| formula | theory | remark | activation barrier from the separately adsorbed reactants [eV] |
|---|---|---|---|
| surface reaction CoCl$_{2}$* + SiCl$_{3}$* ⟶ CoCl* + SiCl$_{4}$* on the Co/Si-terminated CoSi$_{2}$(110) slab | rev-vdW-DF2 | this method missed its lab check; the saddle is only one stage's, and another may be higher; a much lower path may exist; DFT didn't follow the whole path | 2.14 |